Calculated properties

Calculations on the (100) facet of tetragonal Y3Fe2B2N3 [I4/mmm, No. 139] (3.4 Å thin film) with GGA-PBEsol yield a density of states within about 0.2 eV of the Fermi level of 0.492 states/eV per atom and a largest spin moment on one atom of 2.011 μB.
Calculations on Hf substituting for Ba in rhombohedral BaBiO3 [R-3] (1 in 8) with GGA-PBEsol yield a substitution energy of -1.79 eV.